Computed values

Task: estimate the DFT-PBE result for Ba1 N2 Na4 [I4$_{1}$/amd] (at a pressure of 4 GPa).
Answer: average volume per atom 20.2 Å3/atom

Task: estimate the DFT-PBE result for C1 Hf2 N3 Zr2 [R$\bar{3}$m] (biaxially strained by +1.5% in the (0001) plane).
Answer: strain along the (0001) plane normal -1.056 %

Task: estimate the DFT-PBEsol result for ordered HfGe$_{0.5}$Si$_{0.5}$O$_{4}$ [I$\bar{4}$m2] (constrained to the Hf$_{2}$SnSiO$_{8}$ lattice).
Answer: mean NN distance 1.800 Å and mean Ge-site bond distance (CN = 4) 1.785 Å

Q: What does DFT-PBE give for Au1 Ca2 In1 O4 [P4/mmm]?
A: The average volume per atom is 14.7 Å3/atom.

Q: What does HSE06@PBE give for a sheet of Sn2CO2 (+6% biaxial strain in its plane)?
A: The valence band maximum below the vacuum level is 7.75 eV.

Task: estimate the DFT-PBEsol result for a sheet of GaSe (on the lattice of GaTe).
Answer: theoretical E$_{g}$^dir 1.185 eV

Task: estimate the DFT-PBE result for ordered Mg$_{0.8}$Zn$_{0.2}$O [I4/m] (remark: doubtful).
Answer: harmonic mean of the directional hole effective masses 2.485 m_e

Task: estimate the SevenNet-l3i5+D3(BJ) (machine-learned potential) result for La1 Lu1 Nb2 O8 [I$\bar{4}$].
Answer: average volume per atom 13.0 Å3/atom